Computed values

Rb4CoSi2O7 in P-1 | r²SCAN+U shifted to the HSE06 gap | index of refraction at 589 nm for light polarized 10° from the c-axis: 1.59 | index of refraction at 13° to the a-axis for a wavelength of 589 nm: 1.60 | principal refractive index at 589 nm (49° from b): 1.64
CuInMo2O8 in C2/c | r²SCAN shifted to the HSE06 gap | index of refraction at 589 nm for light polarized 30° from the c-axis: 2.99 | refractive index n along [010] at λ = 589 nm: 3.12 | index of refraction at 29° to the a-axis for a wavelength of 589 nm: 3.60
K7Fe5S10 in C2/c | r²SCAN+rVV10 shifted to the HSE06 gap | refractive index n along [010] at λ = 589 nm: 2.10 | real part of the refractive index for E ∥ c at 589 nm: 2.15 | refractive index n at 589 nm for polarisation normal to (100): 2.62
K2PdS2 in Immm | r²SCAN shifted to the HSE06 gap | refractive index n_a at 589 nm: 2.86 | refractive index n along [010] at λ = 589 nm: 2.44 | real part of the refractive index for E ∥ c at 589 nm: 1.97
strontium zinc tantalate in P-3m1 | r²SCAN shifted to the HSE06 gap | refractive index perpendicular to the c axis at 589 nm: 2.04 | real part of the refractive index for E ∥ c at 589 nm: 2.03
CuSi2P3 in Cc | r²SCAN shifted to the HSE06 gap | refractive index nearly perpendicular to (100) at a wavelength of 589 nm: 3.99 | refractive index n along [010] at λ = 589 nm: 4.17 | index of refraction at 589 nm for light polarized 3° from the c-axis: 4.50
Ba2ErCu3O6 in P4/mmm | r²SCAN shifted to the HSE06 gap | refractive index perpendicular to the c axis at 589 nm: 2.44 | real part of the refractive index for E ∥ c at 589 nm: 2.00
CH4MoN2O4 in P2/c | r²SCAN+rVV10 shifted to the HSE06 gap | refractive index n_a at 589 nm: 1.88 | real part of the refractive index for E ∥ c at 589 nm: 1.96 | refractive index n along [010] at λ = 589 nm: 1.97
Cs2La2Te3S in P3m1 | r²SCAN+rVV10 shifted to the HSE06 gap | refractive index perpendicular to the c axis at 589 nm: 2.68 | real part of the refractive index for E ∥ c at 589 nm: 2.51
monoclinic caesium dihydrogen phosphate in P21/m | r²SCAN shifted to the HSE06 gap | refractive index n along [010] at λ = 589 nm: 1.53 | index of refraction at 589 nm for light polarized 42° from the c-axis: 1.55 | index of refraction at 24° to the a-axis for a wavelength of 589 nm: 1.56; vs measured: refractive index = 1.524 (at 589 nm, greatest principal value, optical microscopy)
K2SrUCl8 in P2/m | r²SCAN+U shifted to the HSE06 gap | index of refraction at 38° to the a-axis for a wavelength of 589 nm: 1.60 | refractive index n along [010] at λ = 589 nm: 1.64 | index of refraction at 589 nm for light polarized 41° from the c-axis: 1.65
bismuth orthotantalate in Cm | r²SCAN shifted to the HSE06 gap | index of refraction at 589 nm for light polarized 21° from the c-axis: 2.18 | refractive index n along [010] at λ = 589 nm: 2.19 | index of refraction at 25° to the a-axis for a wavelength of 589 nm: 2.23
Mn2GeO4 in Imma | r²SCAN+U shifted to the HSE06 gap | refractive index n_a at 589 nm: 2.02 | refractive index n along [010] at λ = 589 nm: 2.03 | real part of the refractive index for E ∥ c at 589 nm: 2.00; vs measured: Mn2GeO4 (high-pressure form, orthorhombic, Pbam): refractive index = 2.04 (mean index)
Pb2SeS in R-3m | r²SCAN+rVV10 shifted to the HSE06 gap | refractive index perpendicular to the c axis at 589 nm: 4.97 | real part of the refractive index for E ∥ c at 589 nm: 4.92
KYbP2O7·2H2O in P21/c | r²SCAN shifted to the HSE06 gap | index of refraction at 34° to the a-axis for a wavelength of 589 nm: 1.51 | index of refraction at 589 nm for light polarized 31° from the c-axis: 1.52 | refractive index n along [010] at λ = 589 nm: 1.52
Rb3Ca2H4F3 in Immm | r²SCAN shifted to the HSE06 gap | refractive index n_a at 589 nm: 1.60 | refractive index n along [010] at λ = 589 nm: 1.59 | real part of the refractive index for E ∥ c at 589 nm: 1.59